First-principles data

Q: What does PBE0-D3(BJ) give for gaseous AlH3(thf) (thf: tetrahydrofuran)?
A: The Al-L bond length (L bound through H) is 1.598 Å, the Al-L bond length (L bound through O) is 1.966 Å, the IAO partial charge of the central Al atom is 0.57 e and the net Bader charge on the Al center is 2.29 e.

Task: estimate the ωB97X-D3(BJ) result for gaseous AlH(iBu) (name: hydrido(isobutyl)aluminium).
Answer: aluminum–hydrogen distance (centre to ligand) 1.610 Å, aluminum–carbon distance (centre to ligand) 1.972 Å and ∠C–Al–H 115 °

Q: What does ωB97X-D3(BJ) give for gaseous AlH3(PMe3) (name: trihydrido(trimethylphosphine)aluminium)?
A: The aluminum–hydrogen distance (centre to ligand) is 1.606 Å, the Al–P separation is 2.430 Å, the H–Al–H angle is 117 ° and the ∠H–Al–P is 100 °.

Task: estimate the ωB97X-D3(BJ) result for the product complex of the gas-phase ligand exchange AlH(CH3)2 + SiH2I2 → Al(CH3)2I + SiH3I (singlet).
Answer: Al–H separation for the bond that undergoes scission in the reaction 3.60 Å, MBO(Al–H) for the bond broken during the reaction 0.00, Si–I separation for the bond that undergoes scission in the reaction 3.75 Å, MBO(Si–I) for the bond broken during the reaction 0.05, r(Al–I) for the bond made in the reaction 2.51 Å and Mayer bond order of the Al–I bond formed in the reaction 0.99

Task: estimate the ωB97X-D3(BJ) result for gaseous AlH(NiPr2)⁺ (singlet, cation of: (diisopropylamido)hydridoaluminium).
Answer: aluminum–hydrogen distance (centre to ligand) 1.547 Å, Al–N separation 1.721 Å and ∠H–Al–N 171 °

Q: What does ωB97X-D3(BJ) give for the encounter complex in the gas-phase silyl-transfer reaction between AlH(CH3)2 and SiH2Cl2 yielding Al(SiHCl2)(CH3)2 and H2 (total electron spin 0)?
A: The Al–H separation for the bond that undergoes scission in the reaction is 1.62 Å, the MBO(Al–H) for the bond broken during the reaction is 0.77, the H–Si separation for the bond that undergoes scission in the reaction is 1.46 Å, the MBO(H–Si) for the bond broken during the reaction is 0.95, the r(Al–Si) for the bond made in the reaction is 3.19 Å and the Mayer bond order of the Al–Si bond formed in the reaction is 0.10.

Q: What does ωB97X-D3(BJ) give for gaseous AlH2(AsH3)⁺ (singlet, cation of: (arsine)dihydridoaluminium)?
A: The aluminum–hydrogen distance (centre to ligand) is 1.555 Å, the Al–As separation is 2.536 Å, the ∠As–Al–H is 109 ° and the H–Al–H angle is 142 °.

Q: What does ωB97X-D3(BJ) give for gaseous AlH2(NiPr2)⁺ (doublet, cation of: (diisopropylamido)dihydridoaluminium)?
A: The aluminum–hydrogen distance (centre to ligand) is 1.563 Å, the Al–N separation is 1.915 Å, the H–Al–H angle is 135 ° and the ∠H–Al–N is 112 °.